Computed values

crystal & space group & theory & heat of formation [eV atom⁻¹] \\
\hline
AlPSe$_{4}$ & I222, No. 23 & r²SCAN+rVV10 & -0.45 \\